Calculated properties

Q: What does r2SCAN+rVV10 give for AcBa$_{2}$NaTe$_{4}$ (space group P2/m)?
A: The EFG tensor eigenvalue V$_{zz}$ for Na is 0.096 ×10²¹ V/m², the Na quadrupolar asymmetry parameter η$_{Q}$ is 0.30, the magnitude of the Na quadrupole coupling constant is 0.242 MHz, the highest-frequency Na NQR line is 0.123 MHz, the EFG tensor eigenvalue V$_{zz}$ for Ac is -10.0 ×10²¹ V/m² and the Ac quadrupolar asymmetry parameter η$_{Q}$ is 0.42.

Q: What does HSE06 hybrid DFT give for MnTlICl$_{2}$ (space group P2$_{1}$/m)?
A: The maximum absolute site-projected moment within Mn spheres is 4.33 μ_B.